When solid C24H54O3Si3 (SMILES CC(C)(C)[Si]1(C(C)(C)C)O[Si](C(C)(C)C)(C(C)(C)C)O[Si](C(C)(C)C)(C(C)(C)C)O1) (molecular crystal, space group R-3c, 2 formula units per primitive cell) is calculated with PBE0-D4//rev-vdW-DF2 (remark: the same calculation in rev-vdW-DF2 missed its lab check on differences between like compounds), the static sublimation energy without vibrational contributions is 119.7 kJ/mol, the molar enthalpy of sublimation at T = 298 K, taken as the electronic sublimation energy minus 2RT is 114.7 kJ/mol and the van der Waals (D4) contribution to the static-lattice sublimation energy is 146.8 kJ/mol. We ran r2SCAN-D4//rev-vdW-DF2 on the sublimation Y2(C4H14NSi2)6(s) → Y2(C4H14NSi2)6(g) (C4H14NSi2 has SMILES C[SiH](C)[N-][SiH](C)C) (molecular crystal, space group P-1, 2 formula units per primitive cell) (remark: the same calculation in rev-vdW-DF2 missed its lab check on differences between like compounds) and found that its static sublimation energy without vibrational contributions is 170.3 kJ/mol, its enthalpy of sublimation at 298 K is 168.2 kJ/mol and its van der Waals (D4) contribution to the static-lattice sublimation energy is 136.6 kJ/mol. When solid Hf(C13H21)(C7H7) (C13H21 has SMILES CC(C)(C)c1cc[c-](C(C)(C)C)c1, C7H7 has SMILES C1=CC=C[CH-]C=C1) (molecular crystal, space group P21/c, 4 formula units per primitive cell, hypothetical packing copied from the Zr analogue) is calculated with r2SCAN+rVV10//rev-vdW-DF2 (remark: the same calculation in rev-vdW-DF2 missed its lab check on differences between like compounds), the static sublimation energy without vibrational contributions is 129.6 kJ/mol and the molar enthalpy of sublimation at T = 298 K, taken as the electronic sublimation energy minus 2RT is 124.7 kJ/mol. We ran r2SCAN+rVV10//rev-vdW-DF2 on the sublimation 1/2 Ti2(OiPr)6Cl2(s) → TiC9ClH21O3(g) (molecular crystal, space group P43212, 4 formula units per primitive cell) (remark: the same calculation in rev-vdW-DF2 missed its lab check on differences between like compounds) and found that its static sublimation energy without vibrational contributions is 124.4 kJ/mol and its enthalpy of sublimation at 298 K is 119.9 kJ/mol.